formula; symmetry; case; theory; remark; defect formation energy [eV]
AgAt; F-43m, no. 216; neutral At-site vacancy (VAt), supercell size: 32 atoms, chemical potential limit: At-rich; PBEsol; doubtful; 1.42
Ba3Au2Zn2P4; P-3m1, no. 164; neutral Ba-site vacancy (VBa) (next to 6 Au and 6 P), supercell size: 33 atoms, reference: pure elements; HSE06; doubtful: it includes the strain energy of another functional's geometry; 3.57